Computed values

alpha-GaN(10-10) surface, t_film = 11.2 Å
functional: DFT-PBEsol
ionisation energy: 5.8 eV
experimental value: GaN (P63mc): ionisation energy = 7.5 eV (p-type; sum of electron affinity and band gap)

Sb2S3, isolated sheet
functional: PBE0@PBE
ionisation energy: 6.5 eV

ordered Sn2SbBr0.25Cl0.75 in R-3m, rhombohedral
functional: SCAN
remark: doubtful: it includes the strain energy of another functional's geometry
ΔHf: -0.3 eV atom⁻¹

ordered W0.5Mo0.5Se0.5S0.5Te, isolated sheet
functional: DFT-r2SCAN
average electron effective mass: 0.52 mₑ

Y4Mg2Ge3Sb in Amm2, orthorhombic
functional: r²SCAN+rVV10
remark: doubtful: it includes the strain energy of another functional's geometry
ΔHf: -0.9 eV atom⁻¹

vacancy-ordered double perovskite Cs2TeCl6 in Fm-3m, (111) surface, 6.0 Å film
functional: HSE06@PBE
electron affinity (EA): 3.0 eV

Ge9Sn2Si in Cm, monoclinic
functional: DFT-r2SCAN
formation energy referenced to the Cm phases of Ge3Si and Ge3Sn: 6.347 meV per atom

ordered In0.5Al0.5P0.5As0.5(11-20) surface in P3m1, trigonal, t_film = 8.1 Å
functional: PBE+D3(BJ)
electron affinity (EA): 3.8 eV

TiNiCuZn in P4mm, (110) surface, 4.3 Å film
functional: DFT-PBE
work function Φ: 4.2 eV

FeNi(100) surface in C2, monoclinic, t_film = 6.0 Å
functional: DFT-r2SCAN
work function Φ: 5.0 eV

Fe4LaSb12 in Im-3, cubic, ruthenium substituting for iron (Ru_Fe), 12.5% Ru-doped
functional: MS2
total magnetization of the cell: 1.974 μB
largest local spin magnetic moment μ_spin: 0.482 μB

TiGeSi2N4O2 in P1, triclinic, chlorine substituting for oxygen (Cl_O) (next to 2 Si), 16.7% Cl-doped
functional: DFT-PBE
lattice parameter along the a axis: 5.144 Å
cell parameter along the b axis: 5.595 Å
c-axis length: 5.605 Å
average distance from the dopant site to its 2 nearest neighbors: 2.296 Å
per-atom volume change ΔV/V0: 4.350 %

beta-Ge3N4 in P63/m
functional: DFT-PBEsol
calculated band-gap energy: 2.1 eV

BiSbSeTe2 in R3m, rhombohedral, isolated sheet, 1-layer
functional: DFT (LDA)
hole conductivity effective mass (directional harmonic mean): 0.262 mₑ

ordered GeSe1.5S0.5 in P1, triclinic
functional: DFT-HSE06
calculated band-gap energy: 2.6 eV

TaVRu2 in P4/mmm
functional: DFT-PBEsol
Debye temperature derived from elastic moduli: 356.2 K

Nb2CN(010) surface in C2/m, monoclinic, t_film = 6.3 Å
functional: DFT-PBE
nearest-neighbor distance averaged over all atoms: 2.087 Å
distance between the top and bottom atomic planes of the slab: 4.867 Å
minimum atomic pair distance r_min: 2.039 Å

Si3Ge2Sn in P3m1, (11-20) surface, 4.0 Å film, hydrogen-capped
functional: DFT-HSE06
calculated lowest direct bandgap: 2.758 eV

SnCu2Au(100) surface in Ama2, orthorhombic, t_film = 8.9 Å
functional: PW91
near-Fermi-level density of states (DOS, window half-width ≈ 0.2 eV): 0.293 states/eV per atom

fluorite-type NiSi2(110) surface, t_film = 5.8 Å
functional: revPBE
near-Fermi-level density of states (DOS, window half-width ≈ 0.2 eV): 0.510 states/eV per atom

PbSnSi2CGe3 in Pm, monoclinic
functional: PBE+D3(BJ)
remark: doubtful: it includes the strain energy of another functional's geometry
ΔHf: 0.4 eV atom⁻¹

wolframite-type WMgO4(001) surface, t_film = 5.0 Å
functional: DFT-PBE
nearest-neighbor distance averaged over all atoms: 1.818 Å
distance between the top and bottom atomic planes of the slab: 4.242 Å
minimum atomic pair distance r_min: 1.787 Å

Hf4ZrSe10 in C2/m, sheet, 2 layers
functional: MACE-MPA-0+D3(BJ) (machine-learned potential)
cleavage energy Ecl: 0.5 J/m^2

HfTiGe2Si2 in C2, (100) surface, 4.4 Å film
functional: PET-OMat-S (machine-learned potential)
specific surface energy: 1.2 J/m^2